| compound | space group | case | functional | result | expt. |
|---|---|---|---|---|---|
| PbSnSSe | R3m | - | PET-OMAD-S (machine-learned potential) | modulus of rigidity (Hill average) 24.52 GPa; E_VRH 63.63 GPa; C11 85.10 GPa; C12 29.80 GPa; C13 43.75 GPa; C33 66.89 GPa | - |
| NbCrN2 | P4/mmm | no spin | r2SCAN | calculated electronic band gap 0.0 eV | - |
| MoTiCN | P3m1 | - | rev-vdW-DF2 | DOS near EF (about ±0.2 eV) 0.905 states/eV per atom; average vF 2.527 10⁵ m/s | - |
| CdS | P6_3/mmc | - | PBE+D3 | enthalpy of formation -0.6 eV/atom | CdS (greenockite, P63mc): formation enthalpy = -161.9 kJ/mol (298.15 K) |
| MgZnSn2O6 | R3 | - | PBEsol | modulus of rigidity (Hill average) 63.47 GPa; E_VRH 167.6 GPa; C11 289.2 GPa; C12 135.8 GPa; C13 89.61 GPa | - |
| BiSb5Se3Te6 | - | freestanding sheet, +1.5% uniaxial strain along a shortest lattice vector | PBE | valence band maximum below the vacuum level 5.0 eV | - |
| WRb2Br6 | Fm-3m | - | r2SCAN | DOS near EF (about ±0.2 eV) 1.189 states/eV per atom; modulus of rigidity (Hill average) 7.59 GPa; E_VRH 19.53 GPa; C11 21.80 GPa; C12 11.98 GPa; C44 10.17 GPa | - |
| ZnSnSSe | P-6m2 | - | PBE0 | calculated electronic band gap 2.1 eV | - |
| Al2Ni7Si2 | P-6m2 | - | PBE | atomic volume 12 Å³ per atom | - |
| Pb2MgS2Se | Immm | - | PBE | effective mass of electrons 0.23 mₑ | - |
| Ru2B3 | P6_3/mmc | -1% biaxial strain in the (10-10) plane | r2SCAN | calculated electronic band gap 0.0 eV | - |
| Zn4Hg4S3Te5 | P3m1 | +3.6% uniaxial strain along [1-100] | Stillinger-Weber (force field) | strain energy per atom 5.180 meV atom⁻¹; tension-positive uniaxial stress 1.690 GPa | - |